## AgHgPd₂ in C2/m
GGA-PBE results
transverse wave speed cT in a polycrystalline solid: 1.599 km/s
Debye temperature from elastic wave velocities: 207.9 K

## AlPb2TaO6 in Amm2
GGA-PBE results
transverse wave speed cT in a polycrystalline solid: 2.481 km/s
Debye temperature from elastic wave velocities: 355.8 K

## In3Ga2AlN6 in P3m1
r²SCAN results
transverse wave speed cT in a polycrystalline solid: 3.471 km/s
Debye temperature from elastic wave velocities: 487.5 K

## Ge in P43212
GGA-PBE results
transverse wave speed cT in a polycrystalline solid: 2.759 km/s
Debye temperature from elastic wave velocities: 324.8 K
lab value: Ge (cubic, Fd-3m): transverse speed of sound = 3.207 km/s (0 K); Ge (phase not stated): Debye temperature = 377 K (150 K, calorimetric)

## AlGa₂Sb₃ in I4̄m2
GGA-PBEsol results
transverse wave speed cT in a polycrystalline solid: 2.470 km/s
Debye temperature from elastic wave velocities: 265.4 K

## ClCsI₂Sn in Pmmm
PBE+D3(BJ) results
transverse wave speed cT in a polycrystalline solid: 1.349 km/s
Debye temperature from elastic wave velocities: 129.9 K

## GaBP2 in P3m1
vdW-DF-C09 results
transverse wave speed cT in a polycrystalline solid: 4.584 km/s
Debye temperature from elastic wave velocities: 598.2 K

## fcc Au
GGA-PBEsol results
transverse wave speed cT in a polycrystalline solid: 1.116 km/s
Debye temperature from elastic wave velocities: 147.0 K
lab value: transverse speed of sound = 1190 m/s (fcc), Debye temperature = 170 K (3-layer polytype, calorimetric, Debye curve fitted where Cm = half of 3R)